r²SCAN predicts that a (201)-oriented surface of cubic LiPtZn<sub>3</sub> [P2<sub>1</sub>3, no. 198] has a vacuum work function of 3.66 eV.
HSE predicts that monoclinic LiOH·H<sub>2</sub>O [C2/m, no. 12] has a theoretical minimum direct energy gap of 6.76 eV.
r²SCAN gives Ti<sub>2</sub>ZnN MAX phase a net magnetic moment μ of 0.00 μB/atom.
HSE gives Sn2O3 [P21/c] a theoretical band gap E<sub>g</sub> of 2.63 eV.
r²SCAN predicts that MnPd2As [Fm-3m] has a net magnetic moment μ of 1.09 μB/atom.
G0W0@r2SCAN (with r2SCAN's spin-orbit coupling added) predicts that tetragonal Ba<sub>4</sub>SnS<sub>5</sub> [I4, no. 79] has a smallest direct bandgap in single-shot GW (G₀W₀) with spin–orbit effects of 3.50 eV and a lowest direct bandgap relative to the fundamental bandgap (one-shot GW with spin-orbit interaction) of 0.38 eV.
r²SCAN gives rhombohedral V<sub>8</sub>Ga [R-3, no. 148] an E<sub>form</sub> of -0.09 eV per atom.
r²SCAN predicts that a (013)-oriented surface of orthorhombic TaMnP [Pnma, no. 62] has a surface energy γ of 2.07 J m⁻².
r²SCAN gives tetragonal LiBiF<sub>4</sub> [I4<sub>1</sub>/a, no. 88] an E<sub>form</sub> of -2.80 eV per atom.
r²SCAN predicts that a (010)-oriented surface of orthorhombic dipotassium selenate (K<sub>2</sub>SeO<sub>4</sub>) [Pnma, no. 62] has a surface energy γ of 0.31 J m⁻².
r2SCAN+U predicts that monoclinic GeV<sub>3</sub>O<sub>9</sub> [Cc, no. 9] has a shear modulus μ of 33 GPa and a Young's modulus (Y) of 77 GPa.
HSE gives tetragonal Gd<sub>4</sub>SnSe<sub>3</sub> [I4/mmm, no. 139] a theoretical band gap E<sub>g</sub> of 0.00 eV.
the RPA on formation and cohesion (on r2SCAN's orbitals) predicts that orthorhombic Na<sub>2</sub>MgBr<sub>4</sub> [Cmmm, no. 65] has a formation energy in the random phase approximation of -1.83 eV per atom and a RPA cohesive energy of 2.98 eV per atom.
r²SCAN predicts that a (310)-oriented surface of tetragonal Ta<sub>4</sub>NiGa [P4/mcc, no. 124] (ISPIN = 1) has a vacuum work function of 4.24 eV.
r²SCAN predicts that CaAg2GeSe4 [P-42m] has a theoretical band gap E<sub>g</sub> of 0.60 eV.
r²SCAN predicts that α-zinc(II) sulfate has a shear modulus μ of 39 GPa and a Young's modulus (Y) of 101 GPa.